{"compound": "Hg₃STe₂", "space_group": "P3m1", "system": "+1.5% uniaxial strain along [0001]", "method": "LDA", "energy relative to the unstrained cell [meV/atom]": 1.280, "uniaxial stress, positive in tension [GPa]": 0.916}
{"compound": "ordered HgS₀.₅Te₀.₅", "space_group": "P-4m2", "system": "+1% biaxial strain in the (001) plane", "method": "r²SCAN", "energy relative to the unstrained cell [meV/atom]": 0.743, "mean in-plane stress, positive in tension [GPa]": 0.387}
{"compound": "Al₂CS", "space_group": "P3m1", "system": "-2.4% biaxial strain in the (11-20) plane, other dimensions held", "method": "MACE-MPA-0 (machine-learned potential)", "energy relative to the unstrained cell [meV/atom]": 14.15, "mean in-plane stress, positive in tension [GPa]": -6.310}
{"compound": "YAl₂GaN₄", "space_group": "Cmmm", "system": "+1.5% biaxial strain in the (010) plane", "method": "PET-OMAD-S (machine-learned potential)", "energy relative to the unstrained cell [meV/atom]": 3.451, "mean in-plane stress, positive in tension [GPa]": 3.495}
{"compound": "FeB-type HfSi", "system": "+1.5% biaxial strain in the (001) plane, other dimensions held", "method": "GGA-PBEsol", "remark": "doubtful", "energy relative to the unstrained cell [meV/atom]": 8.290}
{"compound": "CuCrO₂", "space_group": "C2/m", "system": "+2.4% uniaxial strain along [001]", "method": "PET-OMat-S (machine-learned potential)", "remark": "doubtful", "energy relative to the unstrained cell [meV/atom]": 3.387, "uniaxial stress, positive in tension [GPa]": 4.888}
{"compound": "ZnGaAlO₄", "space_group": "Imma", "system": "+0.5% biaxial strain in the (001) plane", "method": "GGA-PBEsol", "energy relative to the unstrained cell [meV/atom]": 0.327, "mean in-plane stress, positive in tension [GPa]": 1.247}
{"compound": "ε-Ag3Sn", "space_group": "Pmmn", "system": "+0.75% biaxial strain in the (001) plane", "method": "PET-OMAD-S (machine-learned potential)", "energy relative to the unstrained cell [meV/atom]": 0.537, "mean in-plane stress, positive in tension [GPa]": 0.536}
{"compound": "LaAlO₃", "space_group": "Imma", "system": "-1% biaxial strain in the (001) plane", "method": "PET-OMat-S (machine-learned potential)", "energy relative to the unstrained cell [meV/atom]": 2.777, "mean in-plane stress, positive in tension [GPa]": -4.075}
{"compound": "Zr₂Al₃C₄", "space_group": "P6₃/mmc", "system": "-2% biaxial strain in the (11-20) plane", "method": "SevenNet-l3i5 (machine-learned potential)", "energy relative to the unstrained cell [meV/atom]": 11.57, "mean in-plane stress, positive in tension [GPa]": -7.830}
{"compound": "Fe₄Co₅Pt", "space_group": "Cmmm", "system": "+1% uniaxial strain along [001], other dimensions held", "method": "EAM (force field)", "energy relative to the unstrained cell [meV/atom]": 1.146, "uniaxial stress, positive in tension [GPa]": 3.141}
{"compound": "ordered Mg₀.₅Zn₀.₅WO₄", "space_group": "P2", "system": "-2.4% uniaxial strain along [001]", "method": "PET-OMAD-S+D3(BJ) (machine-learned potential)", "energy relative to the unstrained cell [meV/atom]": 4.096, "uniaxial stress, positive in tension [GPa]": -5.078}
{"compound": "HfSiC₂", "space_group": "P6₃mc", "system": "+1.5% biaxial strain in the (0001) plane", "method": "PET-OMAD-S (machine-learned potential)", "energy relative to the unstrained cell [meV/atom]": 5.496, "mean in-plane stress, positive in tension [GPa]": 4.396}
{"compound": "WMoO6", "space_group": "P4mm", "system": "+1.5% biaxial strain in the (001) plane, other dimensions held", "method": "GGA-PBE", "energy relative to the unstrained cell [meV/atom]": 8.674, "mean in-plane stress, positive in tension [GPa]": 6.662}
{"compound": "Hf₂InC MAX phase", "system": "+2.4% uniaxial strain along [1-100], other dimensions held", "method": "SevenNet-0 (machine-learned potential)", "energy relative to the unstrained cell [meV/atom]": 6.310, "uniaxial stress, positive in tension [GPa]": 4.612}
{"compound": "YSc2AlN4", "space_group": "C2/m", "system": "+2% biaxial strain in the (100) plane", "method": "PET-OMat-S (machine-learned potential)", "energy relative to the unstrained cell [meV/atom]": 11.29, "mean in-plane stress, positive in tension [GPa]": 7.411}